| compound | symmetry | system | theory | remark | average electron effective mass [m0] |
|---|---|---|---|---|---|
| orthorhombic NaIn2I3 | Immm, #71 | - | TM | - | 0.40 |
| monoclinic ordered Sc2Te1.5Se1.5 | C2, #5 | - | AM05 | doubtful | 0.98 |
| rhombohedral ordered Ba0.5Ca0.5Te | R-3m, #166 | - | TM | - | 0.37 |
| tetragonal Li2AgAsS4 | I-42m, #121 | - | r2SCAN | - | 0.62 |
| Sr6Se2Te3S | Cm | - | LDA | doubtful | 0.36 |
| CsKTl2Se4 | I422 | - | PBEsol | - | 0.34 |
| Zn8S6TeSe | Pm | - | r2SCAN | - | 0.18 |
| triclinic ordered Ru2Si0.75Ge2.25 | P1, #1 | - | PBEsol | doubtful: the cells may differ in a second way, such as a distortion that only some of them made, so their differences needn't come from the stated change | 1.67 |
| monoclinic CdPSe2S | C2/m, #12 | - | r²SCAN+D3(BJ)-ATM | - | 0.25 |
| hieratite (K2SiF6) | - | - | BLYP | - | 0.58 |
| monoclinic BiTe2 | C2/m, #12 | nanosheet, N = 2 layers | r²SCAN+rVV10 | - | 0.41 |
| monoclinic Sr2SbSnP | P21/m, #11 | - | PBEsol | - | 0.17 |
| SrCa3Ge2 | Pmc21 | - | PBEsol | - | 0.19 |
| monoclinic SnGeBi4Te8 | P2/m, #10 | nanosheet, layer count 1 | r²SCAN+rVV10 | - | 0.12 |
| AgZn2GaSe4 | Fmm2 | - | optPBE-vdW | - | 0.06 |
| orthorhombic K2Au4AsPSe8 | P222, #16 | - | r2SCAN | doubtful | 0.87 |
| monoclinic InGaAl2P2As2 | Cm, #8 | - | PBEsol | - | 0.17 |
| orthorhombic CaZnSO | Pmm2, #25 | - | optB88-vdW+U | - | 0.36 |
| tetragonal Cs2CdGeS4 | I-4, #82 | - | HSE06 | - | 0.43 |
| CdBr2 | R-3m | sheet, 3 layers | r²SCAN+D3(BJ) | - | 0.31 |
| orthorhombic Na2AgAsS4 | Pmn21, #31 | - | LDA | - | 0.29 |
| rhombohedral TiSnPtS6 | R3, #146 | nanosheet, N = 2 layers | LDA | - | 0.88 |
| monoclinic MgSnAt4 | C2/m, #12 | - | rVV10 | - | 0.25 |
| orthorhombic MgV2O5 | Cmcm, #63 | - | r2SCAN | - | 2.73 |
| trigonal ZrP2O6F2 | P-3m1, #164 | - | vdW-DF2 | doubtful: it relaxed to a cell whose proportions differ from the given one's by over 8% | 1.05 |
| monoclinic BiSb5SeTe8 | Cm, #8 | - | r²SCAN+D3(BJ) | doubtful | 0.17 |
| Cs2RbCrF6 | Fm-3m | - | r2SCAN | - | 2.39 |
| AlGa3TeS2Se | Cm | - | LDA | - | 0.17 |
| 1T-HfS2 | P-3m1, #164 | nanosheet, N = 2 layers | rev-vdW-DF2 | - | 0.44 |
| rhombohedral Lu8O8H3F5 | R3m, #160 | - | PBEsol | - | 1.70 |
| trigonal Nb3TeCl7 | P-3m1, #164 | nanosheet, layer count 1 | rVV10 | - | 2.32 |
| MgHgO2 | C2/c | - | r²SCAN-L | - | 0.50 |